First-principles data

crystal & case & functional & remark & result \\
\hline
dissociation of adsorbed SiCl3CH3 into SiCl2CH3* and Cl* on Si-terminated Mo5Si3(110) & - & harmonic transition-state theory on optB88-vdW//rev-vdW-DF2 & the same calculation in rev-vdW-DF2 missed its lab check on barriers & log10 k_fwd (s⁻¹) at 200 °C 5.2; log10 k_fwd (s⁻¹) at 300 °C 6.4; log10 k_fwd (s⁻¹) at 400 °C 7.2; log₁₀(k_−1/s⁻¹), reverse step, per site with θ = 1 for each reacting adsorbate, T = 300 °C -3.9; log10 of the reactive sticking coefficient at 300 °C -5.4 \\
elementary step SiH4* ⟶ SiH3* + H* on an Ir(211) surface precovered with hexafluoroacetylacetonate at 1.6 nm⁻² & 1.82 nm² cell, hfac: hexafluoroacetylacetonate & harmonic transition-state theory on r2SCAN+rVV10//rev-vdW-DF2 & the same calculation in rev-vdW-DF2 missed its lab check on clean surfaces' barriers; it may split as it lands; the saddle is mainly another motion than the bond's breaking; may be too fast, as any rise to the separated fragments isn't counted; a reactant or product has no intact minimum & log10 k_fwd (s⁻¹) at 200 °C 10.4; log10 k_fwd (s⁻¹) at 300 °C 10.5; log10 k_fwd (s⁻¹) at 400 °C 10.6 \\
surface reaction Al(CH3)3* → Al(CH3)2* + CH3* on the (211) facet of Rh precovered with 1.7 acac nm⁻² & 1.78 nm² cell, acac: acetylacetonate & harmonic transition-state theory on r2SCAN+rVV10//rev-vdW-DF2 & the same calculation in rev-vdW-DF2 missed its lab check on clean surfaces' barriers; an adsorbed state may be short-lived; it may split as it lands; only an estimate, as no saddle converged; the slab's lower magnetic state isn't used; may be too fast, as any rise to the separated fragments isn't counted & log10 k_fwd (s⁻¹) at 200 °C 10.2; log10 k_fwd (s⁻¹) at 300 °C 10.7; log10 k_fwd (s⁻¹) at 400 °C 11.1 \\
Ru(C2H4)Cl(CO)3* → RuCl(CO)3* + C2H4* on Al/Ru-terminated RuAl(110) & - & harmonic transition-state theory on RPBE//rev-vdW-DF2 & a ligand is bound by another atom than usual; no saddle was found on the path & log10 k_fwd (s⁻¹) at 200 °C 12.0; log10 k_fwd (s⁻¹) at 300 °C 12.9; log10 k_fwd (s⁻¹) at 400 °C 13.1 \\
reaction Ni(CH2CHCH2)(Cp)* → Ni(Cp)* + CH2CHCH2* on Ni-terminated δ-Ni2Si(100) (axes b < a < c) precovered with 22.9 Ni per nm² & 1.05 nm² cell & harmonic transition-state theory on rev-vdW-DF2 & this method missed its lab check on clean surfaces' barriers; an adsorbate's ring lies on the surface, and has nearly left its metal; an adsorbed state may be short-lived; the barrier may be too high, as the path starts above the reactants' lowest state; the program warned about an electronic state; no saddle was found on the path; may be too fast, as any rise to the separated fragments isn't counted & log10 k_fwd (s⁻¹) at 200 °C 9.5; log10 k_fwd (s⁻¹) at 300 °C 10.3; log10 k_fwd (s⁻¹) at 400 °C 10.8 \\
dissociation of adsorbed AlH3(N(CH3)3) into adsorbed AlH3 and adsorbed N(CH3)3 on Ru(0001) with 9.8 O nm⁻² preadsorbed & 1.02 nm² cell & harmonic transition-state theory on r2SCAN+rVV10//rev-vdW-DF2 & the same calculation in rev-vdW-DF2 missed its lab check on clean surfaces' barriers; it may split as it lands; the barrier may be too high, as the path starts above the reactants' lowest state; may be too fast, as any rise to the separated fragments isn't counted & log10 k_fwd (s⁻¹) at 200 °C -5.3; log10 k_fwd (s⁻¹) at 300 °C -2.1; log10 k_fwd (s⁻¹) at 400 °C 0.2 \\
HCN* → CN* + H* on θ-CuAl2(101) (Al/Cu-terminated) & - & harmonic transition-state theory on optB88-vdW//rev-vdW-DF2 & the same calculation in rev-vdW-DF2 missed its lab check on barriers; a much lower path may exist & log10 k_fwd (s⁻¹) at 200 °C 0.2; log10 k_fwd (s⁻¹) at 300 °C 2.8; log10 k_fwd (s⁻¹) at 400 °C 4.5; log₁₀(k_−1/s⁻¹), reverse step, per site with θ = 1 for each reacting adsorbate, T = 300 °C 4.8; log10 of the reactive sticking coefficient at 300 °C -1.4 \\
C54-TiSi2(111) surface step Ti(CH3)Cl3(a) → Ti(CH2)Cl3(a) + H(a) (Si-terminated, 3.7 N(CH3)2/nm² preadsorbed) & 1.36 nm² cell & harmonic transition-state theory on RPBE//rev-vdW-DF2 & the barrier may be far too high, as the path may not begin at the reactant's lowest pose; may be too fast, as any rise to the separated fragments isn't counted & log10 k_fwd (s⁻¹) at 200 °C -17.3; log10 k_fwd (s⁻¹) at 300 °C -12.4; log10 k_fwd (s⁻¹) at 400 °C -9.0; decadic logarithm of the reactive sticking coefficient at 300 °C in the absence of blocking by the layer -29.3 \\